{"compound": "fluorinated m-ZrO2(-111) with 18.0 F/nm²", "system": "reaction Zr* + 4 F* + H2O(g) → Zr vacancy + ZrF3(OH)(g) + HF(g) at a top Zr atom (originally bonded to 6 F; already out on the surface, 6.4 Å from its lattice site), in a rebuilt form of the surface, 1.33 nm² cell", "method": "rev-vdW-DF2//r2SCAN+rVV10", "remark": "r2SCAN+rVV10 missed its lab check on which materials etch; the surface has many rebuilt forms, and lower ones may exist; the surface is metastable, as it has a lower form", "overall reaction energy per atom removed [eV]": 2.52}
{"compound": "YF3(s)", "space_group": "Pnma", "system": "etch reaction YF3(s) + CO(g) → YF3(CO)(g)", "method": "RPBE//r2SCAN+rVV10", "remark": "only r2SCAN+rVV10 has a lab check's verdict", "overall reaction energy per atom removed [eV]": 2.22}
{"compound": "(001) SnF4 surface", "system": "reaction Sn* + 4 F* + 3 Hdmae(g) → Sn vacancy + SnF(dmae)3(g) + 3 HF(g) (dmae = 2-dimethylaminoethoxide) at a top Sn atom (originally bonded to 6 F), 1.65 nm² cell", "method": "r2SCAN+rVV10", "remark": "this method missed its lab check on which materials etch", "overall reaction energy per atom removed [eV]": 3.75}
{"compound": "fluorinated bixbyite In2O3(111), with 3.4 F per nm²", "system": "reaction In* + 3 F* + en(g) → In vacancy + InF3(en)(g) (en = ethylenediamine) at a top In atom (originally bonded to 3 O and 3 F), 1.78 nm² cell", "method": "r2SCAN+rVV10", "remark": "not checked against measurements", "overall reaction energy per atom removed [eV]": 4.35}
{"compound": "surface-chlorinated monoclinic HfO2(-111) (Cl coverage: 9.2 atoms/nm²)", "system": "reaction Hf* + 4 Cl* + H2O(g) → Hf vacancy + HfCl3(OH)(g) + HCl(g) at a top Hf atom (originally bonded to 4 O and 3 Cl), 1.31 nm² cell", "method": "HSE06-D3(BJ)//r2SCAN+rVV10", "remark": "r2SCAN+rVV10 missed its lab check on which materials etch; includes the strain of a crowded layer; may include a rearrangement of the surface", "overall reaction energy per atom removed [eV]": 2.14}
{"compound": "fluorinated bixbyite Y2O3(111), F areal density 3.1 × 10¹⁴ cm⁻²", "system": "reaction Y* + 3 F* + PMe3(g) → Y vacancy + YF3(PMe3)(g) at a top Y atom (originally bonded to 3 O and 3 F), 1.94 nm² cell", "method": "HSE06-D3(BJ)//r2SCAN+rVV10", "remark": "not checked against measurements", "overall reaction energy per atom removed [eV]": 7.28}
{"compound": "(01-12) GaF3 with one additional GaF3 unit", "system": "reaction Ga* + 3 F* + 2 SiBr4(g) → GaFBr2(g) + 2 SiFBr3(g) at the added Ga atom (originally bonded to 6 F), 2.01 nm² cell", "method": "ωB97M-V//r2SCAN+rVV10", "remark": "r2SCAN+rVV10 missed its lab check on which materials etch", "overall reaction energy per atom removed [eV]": 0.63}
{"compound": "LaCl3(s)", "space_group": "P63/m", "system": "etch reaction LaCl3(s) + H2(g) → LaHCl2(g) + HCl(g)", "method": "r2SCAN+rVV10", "overall reaction energy per atom removed [eV]": 5.99}
{"compound": "β-ZrF4(100) plus one ZrF4 formula unit", "system": "reaction Zr* + 4 F* + NMe3(g) → ZrF4(NMe3)(g) at the added Zr atom (originally bonded to 6 F), 1.54 nm² cell", "method": "RPBE//r2SCAN+rVV10", "remark": "not checked against measurements", "overall reaction energy per atom removed [eV]": -0.78}
{"compound": "bulk CuCl", "space_group": "F-43m", "system": "etch reaction CuCl(s) + iPrOH(g) → Cu(OiPr)(g) + HCl(g)", "method": "r2SCAN+rVV10", "overall reaction energy per atom removed [eV]": 3.91}
{"compound": "(10-14) MnCl2 surface", "system": "reaction Mn* + 2 Cl* + H2O(g) → Mn vacancy + MnCl(OH)(g) + HCl(g) at a top Mn atom (originally bonded to 5 Cl), 1.58 nm² cell", "method": "RPBE//r2SCAN+rVV10", "remark": "r2SCAN+rVV10 missed its lab check on which materials etch", "overall reaction energy per atom removed [eV]": 1.89}
{"compound": "CdF2(111)", "system": "reaction Cd* + 2 F* + 2 pyridine(g) → Cd vacancy + CdF2(py)2(g) (py = pyridine) at a top Cd atom (originally bonded to 7 F), 1.50 nm² cell", "method": "ωB97M-V//r2SCAN+rVV10", "remark": "not checked against measurements", "overall reaction energy per atom removed [eV]": 2.86}
{"compound": "(001) CuCl2 surface", "system": "reaction Cu* + 2 Cl* + 2 PF3(g) → Cu vacancy + CuCl2(PF3)2(g) at a top Cu atom (originally bonded to 4 Cl), 1.67 nm² cell", "method": "RPBE//r2SCAN+rVV10", "remark": "not checked against measurements; a lower magnetic state may exist; its electronic state is in doubt", "overall reaction energy per atom removed [eV]": 0.92}
{"compound": "(111) SrF2 surface", "system": "reaction Sr* + 2 F* + 2 Si(CH3)3(OCH3)(g) → Sr vacancy + Sr(OCH3)2(g) + 2 SiF(CH3)3(g) at a top Sr atom (originally bonded to 7 F), 1.29 nm² cell", "method": "rev-vdW-DF2//r2SCAN+rVV10", "remark": "r2SCAN+rVV10 missed its lab check on which materials etch", "overall reaction energy per atom removed [eV]": 6.60}
{"compound": "α-PdCl2(110)", "system": "reaction Pd* + 2 Cl* + N2H4(g) → Pd vacancy + PdCl2(N2H4)(g) at a top Pd atom (originally bonded to 4 Cl), 1.55 nm² cell", "method": "RPBE//r2SCAN+rVV10", "remark": "not checked against measurements", "overall reaction energy per atom removed [eV]": 0.81}
{"compound": "clean CoO(100)", "system": "reaction Co* + 2 HCl(g) + NH3(g) → Co vacancy holding 2 H + CoCl2(NH3)(g) at a top Co atom (originally bonded to 5 O), 1.42 nm² cell", "method": "RPBE//r2SCAN+rVV10", "remark": "not checked against measurements; a structure isn't fully relaxed", "overall reaction energy per atom removed [eV]": -1.57}
{"compound": "PbF2 (β polymorph), (111) surface", "system": "reaction Pb* + 2 F* + 2 SiH4(g) → Pb vacancy + PbH2(g) + 2 SiH3F(g) at a top Pb atom (originally bonded to 7 F), 1.35 nm² cell", "method": "ωB97M-V//r2SCAN+rVV10", "remark": "r2SCAN+rVV10 missed its lab check on which materials etch; may include a rearrangement of the surface; the vacancy's form may be peculiar to r2SCAN+rVV10", "overall reaction energy per atom removed [eV]": 2.59}
{"compound": "α-AlF3(11-20)", "system": "reaction Al* + 3 F* + 3 HCOOH(g) → Al vacancy + Al(HCOO)3(g) + 3 HF(g) at a top Al atom (originally bonded to 5 F), 1.39 nm² cell", "method": "HSE06-D3(BJ)//r2SCAN+rVV10", "remark": "r2SCAN+rVV10 missed its lab check on which materials etch", "overall reaction energy per atom removed [eV]": 3.75}
{"compound": "bare (01-12) face of alpha-phase Fe2O3", "system": "reaction Fe* + 3 Hhfac(g) → Fe vacancy holding 3 H + Fe(hfac)3(g) at a top Fe atom (originally bonded to 5 O), 1.35 nm² cell", "method": "r2SCAN+rVV10", "remark": "this method missed its lab check on which materials etch; another spin state is close in energy", "overall reaction energy per atom removed [eV]": -1.91}
{"compound": "bare MgO(100)", "system": "reaction Mg* + 2 HCl(g) + N2H4(g) → Mg vacancy holding 2 H + MgCl2(N2H4)(g) at a top Mg atom (originally bonded to 5 O), 1.41 nm² cell", "method": "r2SCAN+rVV10", "remark": "not checked against measurements", "overall reaction energy per atom removed [eV]": -0.34}
{"compound": "fluorinated rutile SnO2(110), with 9.3 F per nm²", "system": "reaction Sn* + 4 F* + Htfac(g) → Sn vacancy + SnF3(tfac)(g) + HF(g) (tfac = trifluoroacetylacetonate) at a top Sn atom (originally bonded to 5 O and 1 F), 1.29 nm² cell", "method": "r2SCAN+rVV10", "remark": "this method missed its lab check on which materials etch; sensitive to the slab's thickness", "overall reaction energy per atom removed [eV]": 5.62}
{"compound": "(110) CoF2 surface", "system": "reaction Co* + 2 F* + Sn(acac)2(g) → Co vacancy + CoF(acac)(g) + SnF(acac)(g) at a top Co atom (originally bonded to 5 F), 1.25 nm² cell", "method": "rev-vdW-DF2//r2SCAN+rVV10", "remark": "r2SCAN+rVV10 missed its lab check on which materials etch; its electronic state is in doubt", "overall reaction energy per atom removed [eV]": 2.21}
{"compound": "Al2O3(s)", "space_group": "R-3c", "system": "etch reaction 1/2 Al2O3(s) + 3 CH3SH(g) → Al(SCH3)3(g) + 1.5 H2O(g)", "method": "ωB97M-V//r2SCAN+rVV10", "remark": "only r2SCAN+rVV10 has a lab check's verdict", "overall reaction energy per atom removed [eV]": 3.27}
{"compound": "CaF2(s)", "space_group": "Fm-3m", "system": "etch reaction CaF2(s) + CO(g) → CaF2(CO)(g)", "method": "ωB97M-V//r2SCAN+rVV10", "remark": "only r2SCAN+rVV10 has a lab check's verdict", "overall reaction energy per atom removed [eV]": 4.28}